{"formula": "α-In2Se3-type monolayer of AlGaSeTe2 with Te-Al-Se-Ga-Te stacking from the bottom", "case": "relaxed from a polar start, tetrahedral metal below and octahedral metal above", "xc": "r²SCAN+rVV10", "remark": "not checked against measurements; the polar form is unstable; another form is lower than the polar one", "thickness between its outer atomic planes [Å]": 6.52, "height of the middle anion above the metals' mean [Å]": 0.366, "out-of-plane 2D polarization (positive upward) [pC/m]": -8.31, "electrostatic potential step (vacuum above minus below) [V]": -0.938}